{"compound": "SnSb2Te4", "system": "sheet", "method": "r²SCAN", "ionization energy [eV]": 5.00}
{"compound": "MoSTe", "system": "sheet, biaxial in-plane strain ε = +2%", "method": "PBEsol", "remark": "doubtful", "ionization energy [eV]": 4.44}
{"compound": "WS2", "system": "sheet, +2% biaxial strain in its plane", "method": "revPBE", "ionization energy [eV]": 5.49}
{"compound": "MoW3Se6Te2", "system": "sheet, uniaxially strained in-plane by +2%, normal to a shortest lattice vector, remaining dimensions unchanged", "method": "r²SCAN", "remark": "doubtful", "ionization energy [eV]": 4.97}
{"compound": "ZrS2", "system": "sheet", "method": "HSE06@PBE", "ionization energy [eV]": 7.01}
{"compound": "AsP", "system": "sheet, biaxial in-plane strain ε = +1.5%", "method": "HSE06@PBE", "ionization energy [eV]": 4.99}
{"compound": "Ge2SeTe", "system": "sheet, +1% in-plane uniaxial strain perpendicular to the shortest lattice vector", "method": "LDA+SOC", "ionization energy [eV]": 4.49}
{"compound": "GaInSe3", "system": "sheet", "method": "PBE", "ionization energy [eV]": 6.04}
{"compound": "InS", "system": "sheet", "method": "PBEsol", "ionization energy [eV]": 6.42}
{"compound": "MoSe2", "system": "sheet, biaxial in-plane strain ε = +1.5%", "method": "PBEsol", "ionization energy [eV]": 5.44}
{"compound": "VSeTe", "system": "sheet, +3% uniaxial strain along a shortest lattice vector, other dimensions held", "method": "PBEsol", "ionization energy [eV]": 5.39}
{"compound": "GeBi2Te4", "system": "sheet", "method": "PBEsol", "remark": "doubtful", "ionization energy [eV]": 5.21}
{"compound": "CrSBr", "system": "sheet, +2.4% in-plane uniaxial strain perpendicular to the shortest lattice vector", "method": "MS2", "ionization energy [eV]": 6.60}
{"compound": "CaH4ZnO4", "system": "sheet, -1% biaxial strain in its plane", "method": "HSE06@PBE", "ionization energy [eV]": 5.93}
{"compound": "GeSe", "system": "sheet", "method": "HSE06", "ionization energy [eV]": 4.80}
{"compound": "CdSn3O4", "system": "sheet", "method": "HSE06@PBE", "remark": "doubtful", "ionization energy [eV]": 5.80}
{"compound": "Sb2Se2Te", "system": "sheet, biaxial in-plane strain ε = +1.5%", "method": "revPBE+SOC", "remark": "doubtful", "ionization energy [eV]": 5.36}
{"compound": "SnGeSeTe", "system": "sheet, -1.6% in-plane uniaxial strain perpendicular to the shortest lattice vector", "method": "PBE", "remark": "doubtful", "ionization energy [eV]": 3.88}
{"compound": "GaSe", "system": "sheet", "method": "PW91", "ionization energy [eV]": 5.87}
{"compound": "ZrNBr", "system": "sheet", "method": "PBE", "ionization energy [eV]": 6.46}
{"compound": "SnSSe", "system": "sheet, uniaxially strained in-plane by +2.25%, normal to a shortest lattice vector, remaining dimensions unchanged", "method": "MS2", "ionization energy [eV]": 6.39}
{"compound": "SnO", "system": "sheet", "method": "PBE", "ionization energy [eV]": 5.45}
{"compound": "ZrSnS4", "system": "sheet, +0.8% in-plane uniaxial strain perpendicular to the shortest lattice vector", "method": "r²SCAN", "ionization energy [eV]": 6.92}
{"compound": "BiSb3Se6", "system": "sheet", "method": "MS2", "ionization energy [eV]": 5.56}
{"compound": "MgAl2H8", "system": "sheet", "method": "PBEsol", "ionization energy [eV]": 7.73}
{"compound": "Cu2WS4", "system": "sheet", "method": "r²SCAN", "ionization energy [eV]": 5.85}
{"compound": "GeInSbTe4", "system": "sheet", "method": "PBEsol", "remark": "doubtful", "ionization energy [eV]": 5.30}
{"compound": "SnBi2Te4", "system": "sheet", "method": "PBEsol", "ionization energy [eV]": 5.11}
{"compound": "GeSb2Se4", "system": "sheet", "method": "SCAN", "remark": "doubtful", "ionization energy [eV]": 4.89}
{"compound": "ScGeSbTe4", "system": "sheet", "method": "PBE+D2", "remark": "doubtful", "ionization energy [eV]": 4.72}
{"compound": "NiBiSbTe4", "system": "sheet", "method": "MS2", "ionization energy [eV]": 4.49}
{"compound": "Bi2Se2Te", "system": "sheet, biaxial in-plane strain ε = -1.6%", "method": "RPBE+D3", "ionization energy [eV]": 5.79}